Calculated properties

Task: estimate the r²SCAN result for In$_{3}$ZrMg$_{2}$ [Cmmm, #65].
Answer: elastic constant (C44) 51.0 GPa, elastic constant (C55) 53.1 GPa and elastic constant (C66) 42.0 GPa

Q: What does r²SCAN give for Sc$_{4}$SiSeS$_{2}$ [P2/m, #10]?
A: The elastic constant (C44) is 74.8 GPa, the elastic constant (C55) is 73.9 GPa, the elastic constant (C66) is 62.8 GPa, the elastic constant (C15) is -17.9 GPa, the elastic constant (C25) is 18.5 GPa and the elastic constant (C35) is 2.7 GPa.